Q: What does PET-OMat-S+D3(BJ) (machine-learned potential) give for the tetragonal Cs2TiClBr5 (100) surface in I4mm (slab thickness = 11.2 Å)?
A: The surface energy γ is 0.18 J/m^2.

Q: What does r2SCAN meta-GGA give for the monoclinic Hg2As3Br (110) surface in C2/c (slab thickness = 12.1 Å)?
A: The surface energy γ is 0.26 J/m^2.

Q: What does HSE06 hybrid DFT give for ScPdSi in Pnma (remark: doubtful: it includes the strain energy of another functional's geometry)?
A: The ΔEf is -1.11 eV atom⁻¹.

Q: What does r2SCAN meta-GGA give for the orthorhombic SiSn (001) surface in Fmmm (H-terminated 11.0 Å slab)?
A: The slab thickness between the outermost non-H nuclei is 9.141 angstrom and the minimum interatomic distance excluding H atoms is 2.425 angstrom.

Q: What does GFN1-xTB (tight binding) give for SnCSi8 in Cm?
A: The isotropic shear modulus μ (Hill approximation) is 44.81 GPa, the E_Hill is 115.2 GPa, the max. Γ phonon freq. (computed cell) is 597.9 1/cm, the mixing energy relative to SnSi4 and CSi4 in the Imm2 structure is 26.72 meV per atom, the VRH Poisson's ratio is 0.286 and the polycrystalline longitudinal sound velocity is 7.116 km s⁻¹.

Task: estimate the r2SCAN meta-GGA result for Zn replacing Al in rhombohedral CaAl2B2O7 in R32 (site fraction 1/8).
Answer: a-axis length 4.815 angstrom, lattice parameter c 23.76 angstrom, mean dopant–neighbour distance over the 4 closest atoms 1.894 angstrom and ΔV/V (per-atom volumes) 1.275 %

Q: What does DFT (PBEsol) give for the cubic Ca2AuBi (110) surface in Fm-3m (slab thickness = 5.3 Å)?
A: The surface energy γ is 0.59 J/m^2.

Q: What does r2SCAN meta-GGA give for a neutral Zn-on-Cu antisite defect in rhombohedral Sc4Cu2ZnAl in R-3m (calculated in a cell of 32 atoms)?
A: The DOS near EF (about ±0.4 eV) is 0.723 states/eV per atom.